Calculated properties

We ran HSE06 on rhombohedral ordered Ge$_{2.5}$Si$_{0.5}$C [R3m, #160] and found that its formation energy per atom is 0.5 eV per atom.
When BeLi2Cl4 [I-42m] is calculated with r²SCAN+SOC, the formation energy per atom is -1.9 eV per atom. As measured, BeLi2Cl4 (phase not stated) has a formation enthalpy of -1320 kJ/mol, or -1.9544 eV/atom (298 K).
We ran r2SCAN on orthorhombic GdLuCo$_2$Si$_2$ [Imma, #74] and found that its formation energy per atom is -0.7 eV per atom.
We ran r2SCAN on tetragonal TiPtO$_4$ [I4$_1$md, #109] and found that its formation energy per atom is -2.0 eV per atom.
We ran HSE06+D3(BJ) on triclinic BiSe$_2$S$_3$F [P1, #1] and found that its formation energy per atom is -0.5 eV per atom.
When hexagonal WNi$_2$ [P6/mmm, #191] is calculated with r2SCAN, the formation energy per atom is 0.0 eV per atom.
We ran WC on cubic Cs$_2$HgGeCl$_6$ [Fm-3m, #225] and found that its formation energy per atom is -1.5 eV per atom.
When Ir2PtAl4 [R-3m] is calculated with r2SCAN, the formation energy per atom is -1.0 eV per atom.
We ran HSE06 on tetragonal Ga$_5$N$_4$As [I-4m2, #119] and found that its formation energy per atom is -0.3 eV per atom.
We ran r2SCAN on tetragonal ordered Mg$_{0.2}$Hg$_{0.8}$Se$_{0.4}$Te$_{0.6}$ [I-4m2, #119] and found that its formation energy per atom is -0.4 eV per atom.
We ran PBEsol on rhombohedral BeCdZn$_2$Se$_4$ [R3m, #160] and found that its formation energy per atom is -0.6 eV per atom.
When tetragonal Pb$_2$TiNbO$_6$ [P4/mmm, #123] is calculated with PBEsol, the formation energy per atom is -2.2 eV per atom.
When orthorhombic Hf$_2$TiRu$_3$Fe$_3$Sn$_3$ [Imm2, #44] is calculated with PBEsol, the formation energy per atom is -0.4 eV per atom.
We ran r2SCAN on tetragonal ordered W$_{0.5}$Mo$_{0.5}$Rh [I4/mmm, #139] and found that its formation energy per atom is -0.2 eV per atom.
When monoclinic MgAg$_2$Al$_2$ [C2/m, #12] is calculated with r²SCAN+SOC, the formation energy per atom is -0.1 eV per atom.
When monoclinic NbTiMo$_2$Si$_4$ [Pm, #6] is calculated with LDA+SOC (remark: doubtful: it includes the strain energy of another functional's geometry), the formation energy per atom is -0.5 eV per atom.